Calculated properties

a-InGaZnO<sub>4</sub>, O atom (bonded to 1 In and 2 Ga; 3.42 Å from the defect) at an O vacancy (charge +2; the missing O was bonded to 1 In, 2 Ga and 1 Zn; nearest metals Ga at 2.2 Å, Ga at 2.2 Å, In at 2.3 Å, Zn at 2.7 Å and In at 3.3 Å) | r2SCAN meta-GGA (remark: not checked against measurements; a learned potential made the glass; without the cell's charged background, about 0.2 eV higher per unit of positive charge; with the core hole its sign may differ) | initial-state oxygen 1s core-electron binding energy minus its mean value in the film without defects: 0.10 eV | change in the atom's initial-state O 1s binding energy on introducing the defect: 0.30 eV
0.5 ML O(3-fold hollow)/Mo(110)-(2×1), C atom (in C6H8Ru; bonded to 2 H and 2 C; one of 2 alike) of reacted (benzene)(1,3-cyclohexadiene)ruthenium (split into C6H8Ru (on Mo and O) and C6H6 (with no bond to the surface)), areal coverage of 0.89 per square nanometer | r²SCAN ΔSCF on r²SCAN+rVV10 geometries (remark: not checked against measurements; other products may be lower) | core-level C 1s binding-energy shift (relative to C bonded to 2 H and 2 C in gaseous Ru(C6H6)(chd), after adding the adsorbate-free surface's work function): 0.14 eV | initial-state part of the C 1s shift (relative to C bonded to 2 H and 2 C in gaseous Ru(C6H6)(chd), after adding the adsorbate-free surface's work function): 1.84 eV | final-state (screening) part of the C 1s shift (relative to C bonded to 2 H and 2 C in gaseous Ru(C6H6)(chd), after adding the adsorbate-free surface's work function): -1.70 eV
[Y(HO<sub>2</sub>)<sub>2</sub>(OH)(H<sub>2</sub>O)<sub>3</sub>] in aqueous solution, dodecahedral, singlet, ligand bound by 2 O and 2 OH, protonated at coordinated O ×2; ligand, in any protonation state: peroxide | B3LYP-D4/C-PCM with 12 explicit outer waters | average distance between Y and the ligand's coordinating O: 2.271 angstrom | mean bond length from Y to the ligand's OH: 2.410 Å | d<sub>avg</sub>(Y–OH): 2.298 angstrom | average yttrium–water bond length: 2.437 angstrom | number of solute–H···OH₂ hydrogen bonds to the outer waters: 8 | number of hydrogen bonds donated to the solute by outer-shell water molecules: 8
organosilicate glass (SiCOH) with two methyl groups to three Si (modelled as Si27C18O45H54), one CH4 molecule, at one cell's bottleneck, centred 1.77 Å from the nearest atom of the undisturbed glass, closest contact H to H 2.15 Å | rev-vdW-DF2 on r²SCAN+rVV10 geometries (remark: not checked against measurements; the glass is a bond-switching model; the gas only turns or shifts at the saddle; one of the path's saddles is unconfirmed, so the barrier may be too low; a lower path may be missing; the top is approximate, as no saddle converged) | E<sub>a</sub> for permeation (highest transition state on the easiest route through the glass vs. the free gas): 0.23 eV | overall diffusion barrier along the optimal minimum-energy path (MEP) through the glass, referenced to the lowest-energy site: 0.41 eV
a-In-Zn-O (cation ratio In:Zn = 1:2), Zn atom (with a share of the trapped electrons; neighbours O at 1.93, 1.98 and 2.01 Å; nearest metal In at 2.77 Å; 2.1 Å from the defect) at an O vacancy (charge 0; the missing O was bonded to 3 In and 1 Zn; nearest metals In at 1.2 Å, Zn at 2.1 Å, In at 2.3 Å, In at 3.1 Å and In at 3.2 Å) | r2SCAN meta-GGA (remark: not checked against measurements; a learned potential made the glass; the structure isn't a minimum in HSE06; with the core hole its sign may differ) | initial-state zinc 1s core-electron binding energy minus its mean value in the film without defects: 0.46 eV | change in the atom's initial-state Zn 1s binding energy on introducing the defect: 0.76 eV
trigonal K<sub>2</sub>Hg<sub>7</sub> [P-3m1], cell and coordinates from the r²SCAN meta-GGA | LAK | resistivity–mean free path product for transport along a, constant-λ approximation: 27.6 ×10⁻¹⁶ Ω m² | (ρ₀λ)_c, constant mean free path: 25.9 ×10⁻¹⁶ Ω m² | ρ<sub>0λ</sub> from the directionally averaged conductivity in the constant-mean-free-path approximation: 27.1 ×10⁻¹⁶ Ω m²
isolated neutral O–Pd atom pair, b = 0 trajectory on the lowest electronic state found, as a function of relative translational energy | scalar-relativistic PBE0 (remark: not checked against measurements) | minimum internuclear distance at a collision energy of 1000 eV: 0.4506 angstrom | minimum internuclear distance at a collision energy of 3000 eV: 0.2929 angstrom
Mo<sub>5</sub>Si<sub>3</sub>(110)-Si surface carrying an atomic Mo adlayer, A = 1.01 nm² | optB88-vdW//rev-vdW-DF2 (remark: not checked against measurements) | mean energy of formation per adsorbate from Mo(s) at 1.0 per nm²: 1.60 eV | mean energy of formation per adsorbate from Mo(s) at 14.9 per nm²: 0.58 eV | mean energy of formation per adsorbate from Mo(s) at 17.9 per nm²: 0.73 eV
oxygen vacancy (V_O) close to the interface between amorphous SiO<sub>2</sub> and amorphous InGaZnO<sub>4</sub>, 5.9 Å into the amorphous SiO2 from interface 2, total charge 0, reaction: Si-Si + a free H atom → Si• + H-Si, or a bridge of H | r2SCAN meta-GGA (remark: one path at one site in one model; the start is hardly a minimum; only H's modes are counted; not checked against measurements) | ΔE<sub>ZPE</sub>‡ (forward, H): 0.007 eV | zero-point vibrational energy (ZPVE) correction to the forward barrier height, deuterium case: 0.005 eV | ΔE<sub>ZPE</sub>,rev (H): -0.207 eV | ΔZPE‡_rev (D): -0.147 eV | zero-point energy correction to the reaction energy, with hydrogen: 0.214 eV | zero-point energy contribution to ΔE of reaction, with deuterium: 0.152 eV
one H substituting for O in amorphous In-Ga-Zn oxide (In:Ga:Zn = 1:1:4), mean across sites | r2SCAN meta-GGA (remark: a learned potential made the glass; not checked against measurements; in r2SCAN it would probably ionise first at some sites) | minimum one-step migration barrier of H from a metal cation to a lattice oxygen, giving OH, in the +1 charge state: 1.28 eV | min. hopping barrier (single hop), H moving among metals, charge state +1: 1.78 eV
substitutional Rh on the Ta site in amorphous Ta<sub>50</sub>Si<sub>20</sub>N<sub>30</sub>, mean value over the sites sampled | RPBE on r²SCAN geometries (remark: not checked against measurements; a learned potential made the glass) | substitution energy relative to bulk Rh and bulk Ta: 0.52 eV
bare rutile TiO2(110), reaction HfCl4 → HfCl3* + Cl* (dissociative adsorption), surface supercell of 1.15 nm² | transition-state theory on rev-vdW-DF2//r²SCAN+rVV10 (remark: r2SCAN+rVV10 missed its lab check on barriers; sensitive to the slab's thickness) | log k (base 10, s⁻¹) referenced to the adsorbed state, T = 100 °C: 10.4 | log k (base 10, s⁻¹) referenced to the adsorbed state, T = 200 °C: 11.1 | log k (base 10, s⁻¹) referenced to the adsorbed state, T = 300 °C: 11.6 | log k (base 10, s⁻¹) referenced to the adsorbed state, T = 400 °C: 11.9
cubic nickel (Ni) [Fm-3m], Ag solute atom at the (111) surface, unreconstructed vicinal (557), A-type steps, 12.0 Å terraces, Ag adatom attached to the step, one per 7.3 Å of step length | RPBE on rescaled PBEsol geometries | μ(Ag): 0.0 μB
amorphous 1:1:2 indium-gallium-zinc oxide, O atom (bonded to 1 Ga and 2 Zn; 2.82 Å from the defect) at an O vacancy (charge +2; the missing O was bonded to 2 Ga and 1 Zn; nearest metals Zn at 1.9 Å, Ga at 2.2 Å, Zn at 2.5 Å, Zn at 2.6 Å and Ga at 2.9 Å) | LAK on r²SCAN geometries (remark: such values missed their lab check; a learned potential made the glass; includes a lasting rearrangement of the glass; the sign means little, as η is near 1) | C_Q(¹⁷O): -5.31 MHz
cubic Pd<sub>3</sub>In [Pm-3m], grain-boundary-free, perfectly rough surfaces (p = 0), orientationally averaged | r²SCAN+SOC + a Boltzmann size-effect model (remark: not checked against measurements; its bulk resistivity comes from a calculation that missed its lab check) | thin-film resistivity at 295 K and 5 nm thickness: 21.5 μΩ-cm | thin-film resistivity at 295 K and 10 nm thickness: 16.4 μΩ-cm | thin-film resistivity at 295 K and 20 nm thickness: 13.5 μΩ-cm | thin-film resistivity at 295 K and 50 nm thickness: 11.8 μΩ-cm
Al3Sc [Pm-3m], 0.2 at.% excess Al | PBEsol + dilute-defect thermodynamics (remark: the same calculation in r2SCAN missed its lab check on diffusion in compounds; no saddle was resolved above the path's highest minimum; the saddle point is unconfirmed) | Q<sub>eff</sub> (300 °C, Al interstitial, formation + migration): 2.82 eV
H-covered diamond(111), neutral Sn atom on C's site, 0.88 nm² cell | rev-vdW-DF2//r²SCAN+rVV10 (remark: r2SCAN+rVV10 missed its lab check; includes a rearrangement of the surface) | segregation energy from the eighth atomic layer to the top atomic layer (negative if favourable): -6.69 eV | segregation energy from the eighth atomic layer to the second atomic layer (negative if favourable): -4.16 eV | segregation energy from the eighth atomic layer to the third atomic layer (negative if favourable): -1.75 eV | segregation energy from the eighth atomic layer to the fourth atomic layer (negative if favourable): -0.34 eV
near-interface V_O, monoclinic HfO<sub>2</sub>(001) on amorphous SiO<sub>2</sub>, site with 1 Hf and 1 Si neighbors in amorphous SiO<sub>2</sub>, 0.6 Å away from interface 1 | HSE06 hybrid DFT (remark: one site in one model) | total spin magnetisation in charge state +1: 1 μB | shortest Si–Hf separation across the vacancy, charge state +1: 4.37 angstrom | Hirshfeld spin moment of the Hf atom carrying the most spin, charge state +1: 0.36 μB
SiH<sub>2</sub>I<sub>2</sub>/Mo<sub>3</sub>Si(110) (Si-terminated) | detailed balance with unit sticking on rev-vdW-DF2 (remark: this method missed its lab check on binding energies; some starts fell apart, so it may be short-lived) | lg(k<sub>des</sub>/s⁻¹) at T = 200 °C: -2.1 | lg(k<sub>des</sub>/s⁻¹) at T = 300 °C: 1.3 | lg(k<sub>des</sub>/s⁻¹) at T = 400 °C: 3.6
CO adsorbed on bare Pt(111), coverage 0.94 per nm², intact | vdW-DF2 (remark: the same calculation in r2SCAN+rVV10 missed its lab check) | adsorption energy E<sub>ads</sub> (negative = exothermic): -1.14 eV
N<sub>2</sub>H<sub>4</sub> adsorbed on 4H-SiC(0001) with monolayer H termination of the top Si atoms, adsorbed without dissociation, 1.02/nm² | r²SCAN+rVV10 | energy cost of deforming the surface to its adsorbed geometry: 0.00 eV | adsorbate strain energy (distortion/interaction analysis): -0.01 eV | interaction energy between the deformed adsorbate and the deformed surface: -0.18 eV | non-local van der Waals contribution to the adsorption energy: -0.12 eV | adsorption-induced change in zero-point energy: 0.02 eV | highest-frequency harmonic mode of the adsorbate: 3543 1/cm
gas-phase EI fragmentation ZrF<sub>4</sub>(NH<sub>3</sub>) + e⁻ → [ZrF<sub>3</sub>(NH<sub>3</sub>)]⁺ + F + 2e⁻ | PBE0-D3(BJ)//ωB97X-D3(BJ) (remark: not checked against measurements) | thermodynamic energy threshold E<sub>thr</sub> at 0 K: 12.58 eV
MgO [Fm-3m], vacancy of Mg, charge +1, spin 3/2, about C2v symmetry | HSE06 hybrid DFT (remark: HSE06, which gave the structure, may spread the hole too far) | integrated spin density summed over all Mg sites: -0.06 electrons | integrated spin density summed over all O sites: 3.06 electrons
InP(100)-(2×2), ending in P dimers with one H each, surface In atom (bonded to 4 P; 1.6 Å below the surface's top heavy atom; one of 8 alike) | r²SCAN+rVV10 | d<sub>min</sub>(In–P): 2.54 angstrom | maximum bond distance r<sub>max</sub>(In–P): 2.64 angstrom
one excess Mo atom in hydrogenated a-SiCN at 39 at.% H, charge: +1, configurational average over supercells | HSE06 on r²SCAN geometries (remark: not checked against measurements; the glass is a bond-switching model; an electronic state is unsure; a saddle is unconfirmed; a lower path may be missing) | energy barrier to migrate 10 Å from the most stable site: 2.78 eV
Cl-doped stepped Ru(10-15) (one substitutional dopant in the top plane), off-site relaxation of Cl | RPBE on rescaled rev-vdW-DF2 geometries (remark: the same calculation in rev-vdW-DF2 missed its lab check on pure metals) | Cl-for-Ru substitutional energy with μ(Cl) = E(HCl, gas) − ½E(H<sub>2</sub>, gas) and μ(Ru) = E(solid Ru) per atom: -0.87 eV | ΔE<sub>seg</sub> (this site minus the equivalent site at 3.9 Å depth): -5.62 eV
a-In-Ga-O (cation ratio In:Ga = 1:1), O atom (bonded to 3 In; to 4 In without the defect; 2.58 Å from the defect) at an O vacancy holding one H (charge +1; as H on metal; the missing O was bonded to 4 In; nearest metals In at 2.2 Å, In at 2.3 Å, In at 2.4 Å, In at 2.5 Å and In at 3.7 Å) | HSE06 on r²SCAN geometries (remark: such values missed their lab check; a learned potential made the glass) | C_Q(¹⁷O): 3.76 MHz
the reaction CH3CHCHC* → CH2CHCHC* + H* on Al/Rh-terminated RhAl(110) | harmonic transition-state theory on RPBE//rev-vdW-DF2 (remark: the barrier may be far too high, as the path may not begin at the reactant's lowest pose) | log10 of the forward rate constant in s⁻¹ at 200 °C: 5.2 | log10 of the forward rate constant in s⁻¹ at 300 °C: 6.5 | log10 of the forward rate constant in s⁻¹ at 400 °C: 7.5 | 300 °C reverse rate constant per site at unit coverages, log10(k/s⁻¹): 7.5
amorphous In-Ga oxide (In:Ga = 2:1), O atom (bonded to 1 In and 2 Ga; to 1 In and 3 Ga without the defect; 1.83 Å from the defect) at an O vacancy (charge +2; the missing O was bonded to 1 In and 2 Ga; nearest metals Ga at 2.1 Å, In at 2.4 Å, Ga at 2.6 Å, In at 3.3 Å and In at 3.3 Å) | HSE06 on r²SCAN geometries (remark: such values missed their lab check; a learned potential made the glass; the sign means little, as η is near 1) | C_Q(¹⁷O): 4.14 MHz
monoclinic zirconia [P2<sub>1</sub>/c], ruthenium incorporated on the zirconium sublattice, M<sub>tot</sub> = 2 μ_B at q = 0, M<sub>tot</sub> = 1 μ_B at q = -1 | DD-r²SCAN (remark: from an extrapolated curve; such barriers missed their lab check, and real ones can be far lower) | classical barrier to electron trapping by the defect in charge state 0, from configuration-coordinate curves: 1.18 eV
gas-phase reaction e + IF<sub>3</sub> → IF<sub>2</sub> + F⁺ + 2e | PBE0-D3(BJ)//ωB97X-D3(BJ) (remark: not checked against measurements) | thermodynamic energy threshold E<sub>thr</sub> at 0 K: 20.31 eV
gaseous NbO(OEt)3 | PBE0-D3(BJ) | permanent dipole moment: 0.53 D | HOMO energy level: -7.96 eV | calculated E<sub>gap</sub> (HOMO-LUMO): 7.59 eV | E<sub>ZPE</sub>: 561.7 kJ/mol | S⦵(298 K): 548 J/(mol K) | harmonic vibrational frequency of the most intense IR band: 1149 1/cm